- silicon (Si) [Fd3̄m], interstitial copper atom at the Frank partial dislocation bounding an extrinsic stacking fault, Burgers vector 1/3⟨111⟩, line along ⟨110⟩, fault plane (111), core structure: 5/7 ring, with every atom fourfold, one defect per 15.4 Å of line: DFT-r2SCAN (remark: not checked against measurements) bulk defect level (+1/0) above Ev 0.66 eV